PBEsol (partly with r2SCAN force constants) + T-matrix and Boltzmann transport run on zinc-blende silicon carbide, Ca substituting for Si, net charge -1, 1 unpaired e⁻, 1E20 defects/cc, free-carrier scattering omitted (remark: the same calculation in r2SCAN missed its lab check on dopants that give free carriers; the defect's scattering is probably a little low; leaves out scattering by the defect's spin or reorientation; may not be converged in the phonon mesh; from a small supercell, whose images affect the defect strongly; sensitive to a small gap between the defect's levels) finished: phonon thermal conductivity at 300 K with defect-induced force-constant changes but no mass difference = 180 W m⁻¹ K⁻¹
r2SCAN + T-matrix and Boltzmann transport run on wurtzite zinc oxide, As substituting for O, neutral charge state, 1 unpaired electron, defect concentration 1 × 10²⁰ cm⁻³ (remark: this method missed its lab check; leaves out scattering by the defect's spin or reorientation) finished: κL (⊥ c, 300 K) = 22.7 W m⁻¹ K⁻¹, c-axis lattice thermal conductivity κL at 300 K = 27.9 W m⁻¹ K⁻¹
PBEsol (partly with r2SCAN force constants) + T-matrix and Boltzmann transport run on c-boron arsenide, P substituting for As, neutral charge state, defect density 1×10²⁰ cm⁻³ (remark: the same calculation in r2SCAN missed its lab check) finished: lattice thermal conductivity at 300 K with defect scattering from the mass difference only = 260 W m⁻¹ K⁻¹, phonon thermal conductivity at 300 K with defect-induced force-constant changes but no mass difference = 882 W m⁻¹ K⁻¹
PBEsol (partly with r2SCAN force constants) + T-matrix and Boltzmann transport run on wurtzite AlN (space group P63mc), In on Al's site, neutral, 1e20 defects/cm³ (remark: the same calculation in r2SCAN missed its lab check) finished: κL (⊥ c, 300 K) = 127 W m⁻¹ K⁻¹, c-axis lattice thermal conductivity κL at 300 K = 129 W m⁻¹ K⁻¹